DFT results

Q: What does HSEsol give for the (010) surface of Y4N2Te3 in C2/m (6.1 Å film)?
A: The theoretical minimum direct band gap is 1.225 eV.

Q: What does HSE06 give for the (100) face of GeScSe in P4/nmm (11.0 Å film) (remark: doubtful)?
A: The density of states N(E) averaged over approximately EF ± 0.2 eV is 0.208 states/eV per atom.

Task: estimate the MACE-MPA-0 (machine-learned potential) result for Au2BaOSr3 in Immm.
Answer: highest Γ-point phonon frequency of the simulation cell 241.6 cm⁻¹

Task: estimate the AM05 result for the (110) face of cubic BiRb3 in Fm-3m (15.8 Å film).
Answer: density of states N(E) averaged over approximately EF ± 0.2 eV 0.553 states/eV per atom

Q: What does r²SCAN+SOC give for As2S6Sn3 in P-3 (remark: doubtful)?
A: The electron band mass is 0.39 m0.

Task: estimate the HSE06 result for the point defect Ti_{Nb}^{×} (next to 4 Nb, 2 Ta and 2 Ti) in Nb3TaTi in P-1 (30-atom cell).
Answer: density of states N(E) averaged over approximately EF ± 0.4 eV 1.119 states/eV per atom

Q: What does PET-OMAD-S (machine-learned potential) give for Ge2Nb3SiTi3 in P-62m?
A: The K0 is 153 GPa.

Q: What does r²SCAN+rVV10 give for the (11-20) surface of Sr2NiCu3Si2 in P3m1 (10.2 Å film)?
A: The surface energy per unit area is 1.3 J/m2.

Q: What does MACE-MPA-0 (machine-learned potential) give for the point defect Au_{Co} (next to 8 Co and 4 Fe) in Co2FeNi2 in I4mm (1 in 18)?
A: The ΔE_sub is 0.8 eV.

Task: estimate the vdW-DF3-opt2 result for the (311) face of fluorite CaF2 (16.3 Å film) (remark: doubtful: it includes the strain energy of another functional's geometry).
Answer: surface energy per unit area 1.1 J/m2
As measured, CaF2 (Fm-3m) has a surface energy of 0.45 J/m² (298 K).

Q: What does r²SCAN give for Ca substituting for Mg in Ba2MgBiO6 in Fm-3m (1 in 4)?
A: The density of states N(E) averaged over approximately EF ± 0.4 eV is 0.735 states/eV per atom.

Q: What does HSE06 give for BaInSrZn6 in P3m1 (remark: doubtful: the cell and its end members may not have kept one structure)?
A: The excess enthalpy over a mechanical mixture of P-3m1 Sr2Zn6In and P-3m1 Ba2Zn6In is 4.193 meV/atom.

Task: estimate the HISS result for the (110) face of Cs2F6NaTi in Fm-3m (9.3 Å film).
Answer: theoretical band gap 4.0 eV

Task: estimate the HSE06 result for the point defect V_{Pt}^{×} (site 2 of 5) in Pd7Pt5 in Cm (36-atom cell, Pd-rich) (remark: doubtful: it includes the strain energy of another functional's geometry).
Answer: ΔEf 1.1 eV

Task: estimate the r²SCAN result for a neutral Bi-on-Sb antisite in Pt2BiSb in P-6m2 (32-atom cell, from the pure elements).
Answer: ΔEf 0.2 eV

Task: estimate the PBEsol result for the point defect W_{Hf} in Hf2MgNi9 in P4/mmm (1 in 8).
Answer: density of states N(E) averaged over approximately EF ± 0.4 eV 0.779 states/eV per atom, spin polarization P close to the Fermi level -15.20 %, total magnetic moment per cell 2.605 μ_B and maximum site-projected spin moment 0.262 μ_B